Simulation summary

crystal  system  method  moment on the Mn solute atom [Bohr magnetons]
Mn substituting for Si at the (131) twin boundary in C54 TiSi2  1.37 solute atoms per nm², with a the shortest axis and c the longest  DFT-PBEsol  2.69